Simulation summary

| Crystal | Space group | Functional | Computed minimum vertical band gap [eV] |
|---|---|---|---|
| Al₃Sc₂GaN₆ | P3m1 | DFT-HSE06 | 2.578 |
| ordered InP₀.₅As₀.₅ | Pmn2₁ | r2SCAN+D4+SOC | 0.444 |